Calculated properties

Q: What does r2SCAN meta-GGA give for ZnCu5 [Amm2, orthorhombic]?
A: The bare conduction-electron plasma energy Ep is 8.16 eV, the lowest principal unscreened plasma frequency is 7.81 eV, the first (lowest) plasmon energy is 10.98 eV, the quasi-static Q_LSPR (−ε1/ε2) at 633 nm is 1.5, the αs (opaque sample) is 20 % and the daylight transmission at 10 nm thickness is 32 %.

Task: estimate the r2SCAN meta-GGA result for Mg14YCa [P-6m2, hexagonal].
Answer: bare conduction-electron plasma energy Ep 3.97 eV, lowest principal unscreened plasma frequency 3.20 eV, first (lowest) plasmon energy 10.78 eV, quasi-static Q_LSPR (−ε1/ε2) at 633 nm 2.2, αs (opaque sample) 17 % and daylight transmission at 10 nm thickness 31 %

Task: estimate the r2SCAN meta-GGA result for RuGe [Pm-3m, cubic].
Answer: bare conduction-electron plasma energy Ep 6.53 eV, αs (opaque sample) 42 %, daylight transmission at 10 nm thickness 25 % and ⟨ε2^inter⟩ (800–2500 nm) 12

Q: What does r2SCAN meta-GGA give for YScPdAu [Amm2]?
A: The bare conduction-electron plasma energy Ep is 3.93 eV, the lowest principal unscreened plasma frequency is 3.19 eV, the first (lowest) plasmon energy is 11.71 eV, the quasi-static Q_LSPR (−ε1/ε2) at 633 nm is 0.30, the αs (opaque sample) is 41 % and the daylight transmission at 10 nm thickness is 36 %.